Calculated properties

HSE06+SOC predicts that holes in BaCaSi (Pnma) has a Seebeck coefficient at 600 K (doping 1e+18 per cm³) of 622 μV/K, a Seebeck coefficient at 600 K (doping 1e+19 per cm³) of 485 μV/K, a Seebeck coefficient at 600 K (doping 1e+20 per cm³) of 290 μV/K and a Seebeck coefficient at 600 K (doping 1e+21 per cm³) of 121 μV/K. r²SCAN+SOC gives electrons in Ag2HgSnTe2S2 (C2) (remark: The undoped crystal's own electrons and holes change the coefficient by 10 μV/K or more up to 10¹⁸ per cm³ at 600 K and up to 10¹⁹ at 900 K, and the second set's often at heavier doping and lower temperature too. Those values hang on the gap, and on giving electrons and holes the same relaxation time. r2SCAN usually makes a gap too narrow. HSE06 gives these bands a gap of 0.58 eV) a Seebeck coefficient at 600 K (doping 1e+18 per cm³) of -146 μV/K, a Seebeck coefficient at 600 K (doping 1e+19 per cm³) of -119 μV/K and a Seebeck coefficient at 600 K (doping 1e+20 per cm³) of -85 μV/K. HSE06+SOC predicts that electrons in Mg3Nb2O8 (Cmce) has a Seebeck coefficient at 600 K (doping 1e+18 per cm³) of -755 μV/K, a Seebeck coefficient at 600 K (doping 1e+19 per cm³) of -557 μV/K, a Seebeck coefficient at 600 K (doping 1e+20 per cm³) of -360 μV/K and a Seebeck coefficient at 600 K (doping 1e+21 per cm³) of -172 μV/K. HSE06+SOC gives p-type carriers in trigonal CaInAlF<sub>6</sub> (#149) a Seebeck coefficient at 600 K (doping 1e+18 per cm³) of 749 μV/K, a Seebeck coefficient at 600 K (doping 1e+19 per cm³) of 551 μV/K, a Seebeck coefficient at 600 K (doping 1e+20 per cm³) of 354 μV/K and a Seebeck coefficient at 600 K (doping 1e+21 per cm³) of 170 μV/K. HSE06+SOC predicts that electrons as charge carriers in rhombohedral Ca<sub>4</sub>MgSe<sub>5</sub> (#166) has a Seebeck coefficient at 600 K (doping 1e+18 per cm³) of -582 μV/K, a Seebeck coefficient at 600 K (doping 1e+19 per cm³) of -384 μV/K, a Seebeck coefficient at 600 K (doping 1e+20 per cm³) of -194 μV/K and a Seebeck coefficient at 600 K (doping 1e+21 per cm³) of -51 μV/K. HSE06+SOC predicts that holes in BaZnOTe (P63mc) has a Seebeck coefficient at 600 K (doping 1e+18 per cm³) of 527 μV/K, a Seebeck coefficient at 600 K (doping 1e+19 per cm³) of 331 μV/K, a Seebeck coefficient at 600 K (doping 1e+20 per cm³) of 148 μV/K and a Seebeck coefficient at 600 K (doping 1e+21 per cm³) of 43 μV/K. r²SCAN+SOC gives electrons in Ga5O7(OH) (P63mc) a Seebeck coefficient at 600 K (doping 1e+18 per cm³) of -418 μV/K, a Seebeck coefficient at 600 K (doping 1e+19 per cm³) of -226 μV/K and a Seebeck coefficient at 600 K (doping 1e+20 per cm³) of -76 μV/K. HSE06+SOC predicts that p-type carriers in monoclinic AuSn<sub>2</sub>As<sub>3</sub> (#9) has a Seebeck coefficient at 600 K (doping 1e+18 per cm³) of -34 μV/K, a Seebeck coefficient at 600 K (doping 1e+19 per cm³) of -25 μV/K, a Seebeck coefficient at 600 K (doping 1e+20 per cm³) of 54 μV/K and a Seebeck coefficient at 600 K (doping 1e+21 per cm³) of 43 μV/K. r²SCAN+SOC predicts that p-type carriers in monoclinic Li<sub>2</sub>Ti<sub>6</sub>O<sub>13</sub> (#12) (remark: The holes are so heavy that they may hop rather than move in bands, which the calculation assumes) has a Seebeck coefficient at 600 K (doping 1e+18 per cm³) of 832 μV/K, a Seebeck coefficient at 600 K (doping 1e+19 per cm³) of 633 μV/K, a Seebeck coefficient at 600 K (doping 1e+20 per cm³) of 435 μV/K and a Seebeck coefficient at 600 K (doping 1e+21 per cm³) of 236 μV/K. r²SCAN+SOC predicts that p-type carriers in orthorhombic Ba<sub>2</sub>ZnZrS<sub>5</sub> (#36) (remark: The undoped crystal's own electrons and holes change the coefficient by 10 μV/K or more up to 10¹⁸ per cm³ at 900 K, and the second set's often at heavier doping and lower temperature too. Those values hang on the gap, and on giving electrons and holes the same relaxation time. r2SCAN usually makes a gap too narrow. HSE06 gives these bands a gap of 1.78 eV) has a Seebeck coefficient at 600 K (doping 1e+18 per cm³) of 677 μV/K, a Seebeck coefficient at 600 K (doping 1e+19 per cm³) of 479 μV/K, a Seebeck coefficient at 600 K (doping 1e+20 per cm³) of 286 μV/K and a Seebeck coefficient at 600 K (doping 1e+21 per cm³) of 120 μV/K. r²SCAN+SOC gives holes in Y2SnTe4 (C2/m) (remark: The undoped crystal's own electrons and holes change the coefficient by 10 μV/K or more up to 10¹⁸ per cm³ at 600 K and up to 10¹⁹ at 900 K, and the second set's often at heavier doping and lower temperature too. Those values, of which some even have their sign reversed, hang on the gap, and on giving electrons and holes the same relaxation time. r2SCAN usually makes a gap too narrow. HSE06 gives these bands a gap of 0.77 eV) a Seebeck coefficient at 600 K (doping 1e+18 per cm³) of 415 μV/K, a Seebeck coefficient at 600 K (doping 1e+19 per cm³) of 349 μV/K, a Seebeck coefficient at 600 K (doping 1e+20 per cm³) of 172 μV/K and a Seebeck coefficient at 600 K (doping 1e+21 per cm³) of 56 μV/K. r²SCAN+SOC gives electrons as charge carriers in tetragonal AgAlSnTe<sub>4</sub> (#82) (remark: The undoped crystal's own electrons and holes change the coefficient by 10 μV/K or more up to 10¹⁹ per cm³ at 900 K, and the second set's often at heavier doping and lower temperature too. Those values hang on the gap, and on giving electrons and holes the same relaxation time. r2SCAN usually makes a gap too narrow. HSE06 gives these bands a gap of 0.96 eV) a Seebeck coefficient at 600 K (doping 1e+18 per cm³) of -467 μV/K, a Seebeck coefficient at 600 K (doping 1e+19 per cm³) of -280 μV/K, a Seebeck coefficient at 600 K (doping 1e+20 per cm³) of -120 μV/K and a Seebeck coefficient at 600 K (doping 1e+21 per cm³) of -70 μV/K.